[DFT-r2SCAN] Ru (space group P63/mmc, hexagonal), Ti-H pair (Ti on Ru's site and interstitial H), supercell with 96 lattice sites (remark: not checked against measurements): binding energy (of the most stable configuration found, positive if they attract) = 0.171 eV
[BEEF-vdW + harmonic transition-state theory on rescaled rev-vdW-DF2 geometries and vibrations] inward N diffusion at stepped Mo(321), weakest-bound of 3 N adatoms per supercell (5.4 atoms/nm²), from its preferred subsurface site in the top 2.15 Å to its preferred site 2.15 to 4.3 Å below the surface, others still adsorbed (remark: not checked against measurements): log10 of the rate constant in s⁻¹ (200 °C) = -3.6, log10 of the rate constant in s⁻¹ (300 °C) = -0.7, log10 of the rate constant in s⁻¹ (400 °C) = 1.3
[RPBE//r2SCAN+rVV10] TiO2-terminated tetragonal SrTiO3 (001), originally clean, after adsorbing 14.9 HF per square nanometre, reaction HF(g) → HF(surface, split or whole), in-plane supercell area: 1.21 nm2 (remark: not checked against measurements; a rebuilt layer, which a real surface needn't reach): mean reaction energy (from zero up to this coverage) = -1.06 eV, mean reaction energy (from 9.9 per nm² up to this coverage) = -0.83 eV
[DFT-r2SCAN] RuAl (space group Pm-3m), Mn-Mn pair (Mn on Al's site), CsCl type structure, 108-site supercell: Mn-Mn distance (in the most stable configuration found) = 4.23 Å
[ωB97M-V/C-PCM//B3LYP-D4] HF-assisted water attack on SiH2(SiH3)–Br (molecular model of halogen-etched silicon) with Si–Br bond rupture in aqueous solution, microsolvated by 3 extra waters, 1 mol/L etchant, direct reaction without forming an adduct, not the most favorable path found (remark: this method missed its lab check; rough, as a constrained structure stands in for a saddle): Gibbs energy barrier at 25 °C (largest rise from the reactants or any minimum reached first) = 38.2 kJ/mol
[r2SCAN with a full core hole] a-In-Zn-O (cation ratio In:Zn = 1:5), O atom (neighbours Zn at 1.96 Å (which has 4 O), Zn at 1.99 Å (4 O), Zn at 2.00 Å (4 O), In at 2.12 Å (5 O)), no defects, quench #5, broadening = 1 eV, energy calibrated to expt. ZnO peak (remark: not checked against measurements; a learned potential made the glass): peak cross-section of the O K-edge absorption (1st of 2 peaks) = 0.82 Mb, peak cross-section of the O K-edge absorption (2nd of 2 peaks) = 0.79 Mb
[DFT (LDA)] periodically repeated stack of (100)-oriented TiO2 and SiO2 layers on a common anatase lattice, 3 and 1 cation planes in turn, stress-free, space group Pmma, the ideal anatase cell's axes, single domain at 0 K and fixed strain (remark: the same calculation in r2SCAN+rVV10 missed its lab check): mean static permittivity = 28.2, static permittivity normal to the layers = 29.4, static permittivity along a = 29.4, static permittivity along b = 35.2, static permittivity along c = 20.1
[DFT-r2SCAN] a-Ga-Zn-O (cation ratio Ga:Zn = 5:1), Ga atom (bonded to 5 O; 3.60 Å from the defect) at an O vacancy holding one H (charge +1; as H on metal; the missing O was bonded to 3 Ga; nearest metals Ga at 1.9 Å, Ga at 2.0 Å, Ga at 2.1 Å, Ga at 3.0 Å and Ga at 3.5 Å) (remark: such values missed their lab check; a learned potential made the glass): quadrupole coupling C_Q of ⁷¹Ga = 10.6 MHz, field-gradient asymmetry η = 0.61
[HSE06 on r2SCAN+rVV10 geometries] single-layer SnS-type SnSiTe2 with upper Si/Te and lower Sn/Te atoms, optimized from a polar starting geometry (remark: not checked against measurements; another form is lower than the polar one): valence band maximum relative to the vacuum above (at 0.76 of the way from Γ to X) = -4.599 eV, conduction band minimum relative to the vacuum above (at 0.12 of the way from Y to S) = -3.647 eV
[DLPNO-CCSD(T)/CBS//B3LYP-D4 plus ωB97M-V/SMD solvation with no outer waters] aqueous 1:1 reaction between [TiO(OH)4]²⁻ and neutral C2H6O2 yielding [TiO(C2H4O2)(OH)2]²⁻ with loss of 2 H2O, ligand, in any protonation state: ethylene glycol (remark: not checked against measurements, and ωB97M-V/SMD's mean absolute error on binding constants is 9.3 log units): log10 of the equilibrium constant at 25 °C = 3.0
[DFT-r2SCAN] a-In-Zn-O (cation ratio In:Zn = 5:1), In atom (bonded to 5 O; 3.39 Å from the defect) at an O vacancy holding one H (charge +1; as H on metal; the missing O was bonded to 3 In and 1 Zn; nearest metals In at 2.1 Å, In at 2.2 Å, In at 2.6 Å, Zn at 3.3 Å and In at 3.4 Å) (remark: such values missed their lab check, which had only other elements; a learned potential made the glass): quadrupole coupling C_Q of ¹¹⁵In = 266 MHz, field-gradient asymmetry η = 0.72
[DFT-HSE06] zinc-blende Si0.5Ge0.5 (space group F-43m, cubic), Ni(Si) defect, an ordered alloy, charge +1, spin 1/2, about C3v symmetry, nucleus: Si with 4 Ge at 2.40 Å, 7.84 Å from the atom with the most spin, mean of 3 alike (remark: sensitive to the k-mesh; the isotropic part lacks core polarization): principal ²⁹Si hyperfine value (smallest in size) = -3.43 MHz, principal ²⁹Si hyperfine value (middle in size) = -3.53 MHz, principal ²⁹Si hyperfine value (largest in size) = -7.05 MHz
[HSE06 on r2SCAN+rVV10 geometries] CuInP2S6-type monolayer of CuAlP2S6, P up, relaxed from a polar starting geometry (remark: not checked against measurements; another form is lower than the polar one): calculated band gap = 3.4 eV
[DFT-r2SCAN] polar Pca2₁ HfO2 containing Y on 6.25% of cation sites together with compensating O-site vacancies on 1.56% of O sites, ε = 0% (biaxial), (001) film, Hf30Y2O63 SQS supercell, uniform P reversal along the tetragonal-mediated path (remark: not checked against measurements; the tetragonal structure is no minimum here, so the path may pass by others): switching barrier = 71.0 meV per formula unit, energy of the reversed state relative to the start, with the dopants left in place = 17.6 meV per formula unit, spontaneous polarization (half the charge switched along c) = 47.4 μC/cm²
[r2SCAN molecular dynamics] m-HfO2(-111) fluorinated to 18.3 F atoms/nm², one impact of a neutral 25 eV Ne atom, incidence along the surface normal, impact parameter 1.14 Å with respect to F at height 1.0 Å and 1.30 Å with respect to Hf at depth 0.5 Å, surface temperature 0 K, depth counted downward from the top host atom (remark: one trajectory, not a mean): kinetic energy of the slab (at 0.8 fs) = 0.00 eV, kinetic energy of the slab (at 5 fs) = 0.00 eV, kinetic energy of the slab (at 9.3 fs) = 0.06 eV, kinetic energy of the slab (at 13.9 fs) = 2.03 eV, kinetic energy of the slab (at 19.1 fs) = 5.23 eV, kinetic energy of the slab (at 24.7 fs) = 4.37 eV
[DFT-HSE06] alpha-quartz SiO2 (space group P3221, trigonal), F(i)–S(O) center, charge 0, spin 1/2, about C1 symmetry, nucleus: O with 2 Si at 1.61 to 1.62 Å, 3.19 Å from the atom with the most spin: isotropic ¹⁷O hyperfine coupling a = -5.96 MHz, axial ¹⁷O hyperfine coupling b (A∥ = a + 2b) = -1.54 MHz, quadrupole coupling eQVzz/h of ¹⁷O = -5.45 MHz, field-gradient asymmetry η = 0.21, net spin on the atom (in its Voronoi cell) = 0.013 electrons, net s spin on the atom (in its PAW sphere) = 0.001 electrons
[DFT-r2SCAN] TiN (space group Fm-3m, cubic), free-standing 1.58 nm diameter [110] nanowire, 62 atoms/cell, cell formula Ti31N31 (remark: not checked against measurements; magnetic here, unlike the bulk, perhaps spuriously): excess energy over the bulk crystal (0 K) = 0.408 eV/atom, excess energy per nominal surface area (0 K) = 2.72 J/m²
[DD-PBE0 on HSE06 geometries] diamond (C), Si(C)–S(C) center, charge -1, spin 1/2, about Cs symmetry, nucleus: C with 4 C at 1.51 to 1.55 Å, 5.3 Å from the atom with the most spin, mean of 2 alike: isotropic ¹³C hyperfine coupling a = 21.4 MHz, axial ¹³C hyperfine coupling b (A∥ = a + 2b) = 1.02 MHz, net spin on the atom (in its Voronoi cell) = 0.011 electrons
[HSE06 on r2SCAN geometries] amorphous In-Ga-Zn oxide (In:Ga:Zn = 10:1:1), O atom (bonded to 3 In; 3.77 Å from the defect) at interstitial H (charge -1; as a hydroxyl; nearest metals In at 2.4 Å, In at 2.7 Å, In at 2.8 Å, Ga at 2.9 Å and In at 3.4 Å) (remark: such values missed their lab check; a learned potential made the glass; the structure isn't a minimum in HSE06; it may ionize in a larger cell; metals trap two of the electrons, and in HSE06 such forms are almost never as stable as charge +1; includes a lasting rearrangement of the glass): quadrupole coupling C_Q of ¹⁷O = 4.49 MHz
[DFT-HSE06] monoclinic ZrO2 (space group P21/c, monoclinic), O(i)–Ti(Zr) center, charge -1, spin 1/2, about C1 symmetry, nucleus: O with 3 Zr at 2.05 to 2.18 Å, 2.53 Å from the atom with the most spin (remark: this charge is never the stable one; the sign means little, as η is near 1): quadrupole coupling eQVzz/h of ¹⁷O = -0.92 MHz, field-gradient asymmetry η = 0.93
[optB88-vdW//rev-vdW-DF2] NbSi2(10-12) surface reaction SiH3N(CH3)2* → SiH2N(CH3)2* + H* (Si-terminated slab, 13.7 at./nm² of preadsorbed Si), periodic surface cell of 1.53 square nanometres (remark: the same calculation in rev-vdW-DF2 missed its lab check on clean surfaces' barriers; the layer has a lower arrangement that the search missed; the barrier may be too high, as the path starts above the reactants' lowest state): energy of the transition state relative to the gas-phase reactant = -0.02 eV
[HSE06 on r2SCAN geometries] a-In–Ga–Zn–O with cation ratio In:Ga:Zn = 1:4:1, Ga atom (neighbours O at 1.81, 1.86, 1.86 and 1.88 Å; nearest metal Ga at 3.00 Å; 4.4 Å from the defect) at an O vacancy (charge +1; the missing O was bonded to 2 Ga and 1 Zn; nearest metals Ga at 1.7 Å, Ga at 2.5 Å, Zn at 2.6 Å, Ga at 2.9 Å and Ga at 3.5 Å) (remark: not checked against measurements; a learned potential made the glass; it may ionize in a larger cell; this method's Ga and In couplings were 30 to 70% too small in two measured radicals; the isotropic part lacks core polarization; this form is never the stable one in HSE06): isotropic ⁶⁹Ga hyperfine coupling = 182 MHz, principal ⁶⁹Ga hyperfine value (smallest in size) = 177 MHz, principal ⁶⁹Ga hyperfine value (middle in size) = 177 MHz, principal ⁶⁹Ga hyperfine value (largest in size) = 192 MHz
[scalar-relativistic ωB97M-V] neutral Re atom interacting with a neutral Tl atom in vacuum, most stable electronic state found, E = 0 for the dissociated atoms (remark: not checked against measurements; lacks spin-orbit coupling, which matters here): interaction energy (2 Å apart) = 5.041 eV, interaction energy (2.2 Å apart) = 1.646 eV, interaction energy (2.4 Å apart) = 0.080 eV, interaction energy (2.6 Å apart) = -0.510 eV
[DFT-r2SCAN] Cl diffusion along the Σ7 (321)[-111] symmetric tilt grain boundary in fcc Cu (remark: this method missed its lab check; may depend on the cell's width): migration barrier of the Cl interstitial or interstitialcy (along [-111]) = 0.94 eV, migration barrier of the Cl interstitial or interstitialcy (along [1-45]) = 0.94 eV
[HSE06 on r2SCAN geometries] AlAs (space group F-43m, cubic), Be on Al's site at the Al core of the 90° Shockley partial, Burgers vector 1/6⟨112⟩, line along ⟨110⟩, glide plane (111), core structure: glide set, with the double-period reconstruction, one defect per 16.1 Å of line (remark: not checked against measurements): most stable charge state (at the core, Fermi level at mid-gap) = 1 e, most stable charge state (in the bulk, Fermi level at mid-gap) = -1 e
[G0W0@ωB97X-D3(BJ)//ωB97X-D3(BJ)] gaseous AlH2(SiMe3), name: dihydrido(trimethylsilyl)aluminium (remark: not checked against measurements): binding energy of occupied level 2 (counted from the highest, with levels of like energy grouped) = 10.9 eV, binding energy of occupied level 3 (counted from the highest, with levels of like energy grouped) = 11.0 eV, binding energy of occupied level 4 (counted from the highest, with levels of like energy grouped) = 11.1 eV, binding energy of occupied level 5 (counted from the highest, with levels of like energy grouped) = 13.6 eV, binding energy of occupied level 6 (counted from the highest, with levels of like energy grouped) = 13.8 eV, binding energy of occupied level 7 (counted from the highest, with levels of like energy grouped) = 13.8 eV
[DFT-HSE06] cubic Sc2O3, H(i)–Zr(Sc) center, most stable configuration of each charge state (remark: the pair may not be bound; not checked against measurements): change in formation energy at a hydrostatic volume change of -1.5% (charge -2, Fermi level at the valence band top) = 174 meV, change in formation energy at a hydrostatic volume change of +1.5% (charge -2, Fermi level at the valence band top) = -173 meV, change in formation energy at -2% biaxial strain in the (001) plane in the most favourable orientation (charge -2, Fermi level at the valence band top) = 147 meV, change in formation energy at +2% biaxial strain in the (001) plane in the most favourable orientation (charge -2, Fermi level at the valence band top) = -426 meV, change in formation energy at -1% strain under uniaxial stress along [110] in the most favourable orientation (charge -2, Fermi level at the valence band top) = -5 meV, change in formation energy at +1% strain under uniaxial stress along [110] in the most favourable orientation (charge -2, Fermi level at the valence band top) = -105 meV
[HSE06 ΔSCF on r2SCAN geometries] 4H-SiC (space group P63mc), P on C's site next to vanadium (V, which isn't a vacancy) on Si's site, 4H polytype, charge +2, on the C site with 4 Si at 1.89 Å and the Si site with 4 C at 1.88 to 1.89 Å, atom: C with 3 Si at 1.89 to 1.92 Å and 1 V at 1.90 Å, 1.9 Å from the defect (remark: such values missed their lab check): core-level C 1s binding-energy shift (relative to the same site in the perfect crystal) = 0.85 eV, core-level C 1s binding-energy shift (relative to the mean over C's sites in the perfect crystal) = 0.82 eV
[ωB97M-V/SMD//B3LYP-D4] the transition state in the aqueous oxidation of the Ge-H bond of GeH(SiH3)2-H (a cluster model of SiGe) by peracetic acid with HF, 3 further explicit waters, etchant at 1 mol/L, its parts already together, one-step oxidation; at this point: Ge-O forms, H-O forms, Ge-H breaks, O-O breaks and 2 H transfers (remark: probably too high, as this functional overestimates saddles with a long O-O bond): Ge-H Wiberg bond order (bond to the leaving group) = 0.67, intrinsic atomic orbital charge on the central Ge = 0.10 e, intrinsic atomic orbital charge on the leaving H = 0.02 e, Ge-O Wiberg bond order (forming bond) = 0.11
[B3LYP-D4/C-PCM] second transition state in the aqueous oxidation of the Si-Si bond of Si(OH)3-Si(SiH3)3 (a cluster model of silicon) by peracetic acid, 3 further explicit waters, etchant at 1 mol/L, multistep oxidation; at this point: H transfer: Si-Si distance (bond to the leaving group) = 2.371 Å, magnitude of the imaginary frequency = 560 cm-1
[RPBE on r2SCAN geometries] AlSc (space group Pm-3m, cubic), Mg diffusing by the vacancy mechanism, Sc-site substitutional–vacancy pair, vacancy also on the Sc site (remark: not checked against measurements): solute-vacancy binding energy (positive if they attract) = 0.05 eV
[DFT-r2SCAN] a-In-Zn-O (cation ratio In:Zn = 2:1), In atom (with a share of the trapped electrons; neighbours O at 2.15, 2.17, 2.19 and 2.33 Å; nearest metal In at 2.78 Å; 1.99 Å from the defect) at an O vacancy holding one H (charge -1; as H on metal; the missing O was bonded to 2 In and 1 Zn; nearest metals In at 1.4 Å, In at 2.0 Å, Zn at 3.1 Å, Zn at 3.2 Å and In at 3.7 Å) (remark: such values missed their lab check, which had only other elements; a learned potential made the glass; metals trap two of the electrons, and in HSE06 such forms are almost never as stable as charge +1; includes a lasting rearrangement of the glass): quadrupole coupling C_Q of ¹¹⁵In = -306 MHz, field-gradient asymmetry η = 0.49